Simulation summary

Ti₄C₂PSe (space group P6̄m2) / vdW-DF3-opt2 / formation energy -1.16 eV per atom
BeZn₄Se₅ (space group I4̄m2) / r2SCAN+D4 (remark: doubtful: it includes the strain energy of another functional's geometry) / formation energy -0.84 eV per atom
BaCdS2O8 (space group R-3) / r2SCAN+D4 / formation energy -2.04 eV per atom
VPd₂Zn (space group Fmmm) / DFT (PBEsol) / formation energy -0.32 eV per atom
Rb₂Ra₂S₃ (space group C2/m) / r2SCAN+D4 / formation energy -1.77 eV per atom
Cr₄Mg (space group I4/m) / HSE06 hybrid DFT / formation energy 1.22 eV per atom
Cu₃PTe₄ (space group P4̄3m) / DFT (PBEsol) / formation energy 0.04 eV per atom
gamma-GaSe (space group R3m) / PET-OMat-S (machine-learned potential) (remark: doubtful: it includes the strain energy of another functional's geometry) / formation energy -0.57 eV per atom; vs experimental value: GaSe (phase not stated): formation enthalpy -161.2 kJ/mol
LuB₂C₂ (space group I4/mcm) / LAK / formation energy -0.44 eV per atom
NaLi₂Se₃S₆ (space group Imm2) / r2SCAN+D3(BJ)-ATM / formation energy -0.55 eV per atom
YPt₆Sb (space group P4/mmm) / DFT (PBEsol) / formation energy -0.57 eV per atom
V3Al (space group Pm-3n) / HSE06 hybrid DFT (remark: doubtful) / formation energy -0.20 eV per atom
KInGe (space group P6̄m2) / PBEsol+D3(BJ) / formation energy -0.13 eV per atom
Cs3Br2Cl (space group Cmcm) / r2SCAN+D3(BJ) (remark: doubtful: it includes the strain energy of another functional's geometry) / formation energy -2.20 eV per atom
LaIrNi (space group P6̄m2) / GAM / formation energy -0.14 eV per atom
ZrOsSn (space group P-62m) / BEEF-vdW / formation energy -0.21 eV per atom